First-principles data

* oxygen vacancy with 2 incorporated hydrogen atoms near the interface of amorphous SiO2 on amorphous InGaZnO4, a-SiO2 side of interface 1, d = 5.6 Å: HISS (remark: one site in one model; not checked against measurements) binding energy of 2 H relative to free atoms (positive = bound), in charge state +2 before and after 5.31 eV, binding energy of 2 H relative to free atoms (positive = bound), in charge state +1 before and after 4.28 eV, binding energy of 2 H relative to free atoms (positive = bound), in charge state 0 before and after 5.09 eV, binding energy of 2 H relative to free atoms (positive = bound), with the Fermi level at the conduction band minimum of amorphous InGaZnO4 5.31 eV
* an O vacancy with added 2 H near the interface of amorphous Al2O3 on amorphous InGaZnO4, 2.0 Å into the amorphous Al2O3 from interface 1: DFT-HSE06 (remark: one site in one model; a lower structure may be missing; the passivant doesn't stay bonded at the defect; includes a wider rearrangement of the stack; an unsure charge correction; its depth differs with its charge; not checked against measurements) E_bind(2 H) referenced to free atoms, positive for binding, at EF = EV of a-InGaZnO4 10.33 eV, binding energy against dissociation into 2 free H atoms (positive = bound), at EF = EV + Eg/2 of amorphous InGaZnO4 7.71 eV, binding energy of 2 H relative to free atoms (positive = bound), with the Fermi level at the conduction band minimum of amorphous InGaZnO4 5.08 eV
* an O vacancy with added 2 H near the interface of amorphous HfO2 on amorphous InGaZn4O7, 0.6 Å into the amorphous InGaZn4O7 from interface 1: DFT-r2SCAN (remark: one site in one model; a nearby site is lower; a lower state of another sort isn't counted; includes a wider rearrangement of the stack; a lower structure may be missing; the passivant doesn't stay bonded at the defect; not checked against measurements) E_bind(2 H) referenced to free atoms, positive for binding, at EF = EV of a-InGaZn4O7 7.88 eV, binding energy against dissociation into 2 free H atoms (positive = bound), at EF = EV + Eg/2 of amorphous InGaZn4O7 6.55 eV
* oxygen vacancy with 2 incorporated hydrogen atoms near the interface of amorphous Al2O3 on amorphous InGa3Zn2O8, a-InGa3Zn2O8 side of interface 1, d = 2.6 Å: DFT-HSE06 (remark: one site in one model; includes a wider rearrangement of the stack; a lower structure may be missing; the passivant doesn't stay bonded at the defect; an unsure charge correction; its depth differs with its charge; not checked against measurements) E_bind(2 H) referenced to free atoms, positive for binding, at EF = EV of a-InGa3Zn2O8 10.75 eV, binding energy against dissociation into 2 free H atoms (positive = bound), at EF = EV + Eg/2 of amorphous InGa3Zn2O8 7.89 eV